Computed values

The (101) surface of SrMgPd [Pnma] was studied in r2SCAN, where its vacuum work function equals 2.6 eV.
FeRh7 [Fm-3m] was studied in r2SCAN, where its γ (most stable face and termination) equals 2.08 J/m^2 and its work function Φ for the most stable facet and termination equals 5.10 eV.
Mo2OsB2 [Pnnm] was studied in r2SCAN, where its formation energy per atom equals -0.4 eV atom⁻¹.
RhAl15Bi8As8 [C2] was studied in r²SCAN+rVV10, where its formation energy per atom equals -0.2 eV atom⁻¹.
Within r2SCAN, YFe10Si2 [C2/m] is found to have a G of 66 GPa and a Young modulus of 168 GPa.
CdAl4As4Se [R3m] was studied in HSE06 with spin-orbit coupling where it matters, at 300 K, where its HSE06 hole DOS mass equals 0.63 m₀.
Fe2Ga2S5 [P-3m1] was studied in r²SCAN+rVV10, where its largest local moment equals 3.35 Bohr magnetons and its magnetisation μ_0M equals 0.00 T.
The (221) surface of HfZr2Ge2 [P4/mbm] was studied in r²SCAN+rVV10, where its vacuum work function equals 4.0 eV.
Within r2SCAN, LiTaO3 [Pnma] is found to have a formation energy per atom of -2.8 eV atom⁻¹. Experiment gives LiTaO3 (hexagonal, R3c) a formation enthalpy of -1419.2 kJ/mol (298 K).
InGaO2 [Ima2] was studied in an optimally tuned hybrid (PBE-based, with a spin-orbit correction), where its calculated E_g,dir − E_g,fund (OT hybrid functional) equals 0.68 eV.
CaWO4 [I41/a] was studied in DD-r²SCANH with spin-orbit coupling, where its excess of the smallest direct bandgap over the fundamental bandgap at the DD-r2SCANH level equals 0.00 eV.
Cs2SnTe4 [Pnma] was studied in HSE06, where its calculated smallest valence-to-conduction band separation at the same k-point equals 1.24 eV and its bandgap calculated with spin–orbit coupling (SOC) equals 1.11 eV.
Within r²SCAN+U+rVV10, orthorhombic CaTiO3 [Pnma] is found to have a magnetic moment per atom of 0.0 μ_B/atom.
MnCo5Ga2 [P4/mmm] was studied in r2SCAN, where its volume per atom equals 12 A^3/atom.
Ag2ZnGeTe4 [I-4] was studied in HSE06+D3, where its calculated band-gap energy equals 1.1 eV.
The (1 1 1) facet of Rh2TaGa [Fm-3m] was studied in r2SCAN, where its surface energy per unit area equals 1.6 J/m^2.